Simulation summary

formula	case	theory	⟨ε^S⟩, static relative permittivity	low-frequency dielectric constant along [100], the long axis, at constant strain	strain-clamped static dielectric constant ε_bb	ε_cc(0) at fixed strain, c being the polar axis
Pca2_1 Hf0.5Zr0.5O2:(Y,Ge) with 12.5% Y and 6.25% Ge on the cation sublattice and 3.12% charge-compensating V_O on the O sublattice	cell and ions relaxed to zero stress, single Hf13Zr13Y4Ge2O62 SQS cell	DFT-PBEsol	26.1	21.3	26.1	30.9